Calculated properties

formula, symmetry, method, result
orthorhombic Ca4Mn2O7, Cmce, r2SCAN+U, mean force-constant self-term for Ca 128 N/m; mean force-constant self-term for Mn 378 N/m; mean force-constant self-term for O 175 N/m
hexagonal WCoP2, P63/mmc, DFT (r2SCAN), mean force-constant self-term for W 321 N/m; mean force-constant self-term for Co 167 N/m; mean force-constant self-term for P 229 N/m
tetragonal Mn3Ge, -, DFT (r2SCAN), mean force-constant self-term for Mn 146 N/m; mean force-constant self-term for Ge 149 N/m
Zn(AsF6)F, Imma, DFT (r2SCAN), mean force-constant self-term for Zn 188 N/m; mean force-constant self-term for As 826 N/m; mean force-constant self-term for F 181 N/m
rhombohedral La2MgMnO6, R-3, r2SCAN+U, mean force-constant self-term for La 175 N/m; mean force-constant self-term for Mg 204 N/m; mean force-constant self-term for Mn 488 N/m; mean force-constant self-term for O 185 N/m
tetragonal BaSrAg2Te2F2, P4mm, DFT (r2SCAN), mean force-constant self-term for Ag 32 N/m; mean force-constant self-term for Ba 89 N/m; mean force-constant self-term for Sr 69 N/m; mean force-constant self-term for Te 82 N/m; mean force-constant self-term for F 54 N/m
orthorhombic Sr2GeSe2S2, Ama2, r2SCAN+rVV10, mean force-constant self-term for Sr 70 N/m; mean force-constant self-term for Ge 246 N/m; mean force-constant self-term for Se 101 N/m; mean force-constant self-term for S 124 N/m
monoclinic Ba3Sr2Si2N6, C2/c, DFT (r2SCAN), mean force-constant self-term for Ba 89 N/m; mean force-constant self-term for Sr 125 N/m; mean force-constant self-term for Si 469 N/m; mean force-constant self-term for N 209 N/m